Calculated properties

At the DD-PBE0 on HSE06 geometries level, a Ga vacancy next to an O-for-As substitution in GaAs (charge -1, spin 1/2, about Cs symmetry, nucleus: As with 3 Ga at 2.43 to 2.47 Å, with the most spin, mean of 2 alike) (remark: the isotropic part lacks core polarization) shows a ⁷⁵As isotropic hyperfine coupling constant a_iso of 331 MHz and a b(⁷⁵As) (anisotropic hf term, A∥ = a + 2b) of 76.2 MHz.